compound; case; method; remark; log10 of an upper limit on the rate constant (cm³ molecule⁻¹ s⁻¹) at 100 °C in the high-pressure limit; log10 of an upper limit on the rate constant (cm³ molecule⁻¹ s⁻¹) at 200 °C in the high-pressure limit; log10 of an upper limit on the rate constant (cm³ molecule⁻¹ s⁻¹) at 300 °C in the high-pressure limit; log10 of an upper limit on the rate constant (cm³ molecule⁻¹ s⁻¹) at 400 °C in the high-pressure limit
ligand redistribution AlH(CH3)2(g) + Al(C2H5)3(g) → AlH(C2H5)(CH3)(g) + Al(C2H5)2(CH3)(g); -; collision theory for hard spheres 5 Å across; "not checked against measurements; no saddle was found, and the real rate may be far lower"; -9.5; -9.4; -9.4; -9.4
gas-phase reaction Al(CH3CH(CH3)O)(CH3)2 + cyclo[NHSiH2NHSiH2] → Al(NHSiH2NHSiH2OCH(CH3)2)(CH3)2; "second reactant: a molecular model of a silazane ring of two Si; surface modeled: silicon nitride"; collision theory for hard spheres 5 Å across; "not checked against measurements; no saddle was found, and the real rate may be far lower"; -9.5; -9.5; -9.4; -9.4
gas-phase reaction between InF3 and SiCl3 yielding InF2 and SiCl3F by abstraction; -; collision theory for hard spheres 5 Å across; "not checked against measurements; no saddle was found, and the real rate may be far lower"; -9.6; -9.5; -9.5; -9.5
the gas-phase ligand exchange ScBr3 + Al(CH3)2Cl → ScBr2Cl + Al(CH3)2Br; -; collision-limit rate theory on PBE0-D3(BJ)//ωB97X-D3(BJ); "not checked against measurements; no saddle was found, and the real rate may be far lower; the pair may be trapped as a complex"; -9.7; -9.7; -9.6; -9.6
gas-phase reaction between IrF6 and SiH3 yielding IrF5 and SiH3F by abstraction; -; collision theory for hard spheres 5 Å across; "not checked against measurements; no saddle was found, and the real rate may be far lower; one step's saddle wasn't found in DFT"; -9.4; -9.3; -9.3; -9.3
gas-phase metathesis of InCl3 with SiH3N(CH3)2 to form In(N(CH3)2)Cl2 and SiH3Cl; -; collision-limit rate theory on PW6B95-D3(BJ)//ωB97X-D3(BJ); "not checked against measurements; no saddle was found, and the real rate may be far lower; the pair may be trapped as a complex"; -16.5; -15.1; -14.2; -13.6
ligand redistribution TaI5(g) + Zn(C2H5)2(g) → Ta(C2H5)I4(g) + Zn(C2H5)I(g); -; collision theory for hard spheres 5 Å across; "not checked against measurements; no saddle was found, and the real rate may be far lower"; -9.7; -9.6; -9.6; -9.5
the gas-phase ligand exchange AlF3 + BH3 → AlHF2 + BH2F; -; collision-limit rate theory on PW6B95-D3(BJ)//ωB97X-D3(BJ); "not checked against measurements; no saddle was found, and the real rate may be far lower"; -9.8; -9.5; -9.4; -9.3
the gas-phase protolysis ZrCl4 + HCOOH → Zr(HCOO)Cl3 + HCl; -; collision-limit rate theory on PBE0-D3(BJ)//ωB97X-D3(BJ); "the same calculation in ωB97M-V missed its lab check on rates; no saddle was found, and the real rate may be far lower"; -10.9; -10.6; -10.5; -10.3
gas-phase ligand exchange Al(CH3CH(CH3)O)(CH3)2 + SiH3N(CH3)2 → Al(N(CH3)2)(CH3)2 + SiH3OCH(CH3)2; -; collision-limit rate theory on ωB97M-V//ωB97X-D3(BJ); "not checked against measurements; no saddle was found, and the real rate may be far lower"; -11.1; -10.9; -10.7; -10.6
reaction of HfF4 with CH3OH to form Hf(CH3O)F3 and HF in the gas phase; -; collision-limit rate theory on PW6B95-D3(BJ)//ωB97X-D3(BJ); "the same calculation in ωB97M-V missed its lab check on rates; no saddle was found, and the real rate may be far lower"; -13.4; -12.6; -12.1; -11.7
reaction of AlCl3 with N2H4 to form Al(NH2NH)Cl2 and HCl in the gas phase; -; collision-limit rate theory on PW6B95-D3(BJ)//ωB97X-D3(BJ); "the same calculation in ωB97M-V missed its lab check on rates; no saddle was found, and the real rate may be far lower; the pair may be trapped as a complex; a second search found a slower path, over a saddle"; -15.4; -14.1; -13.3; -12.7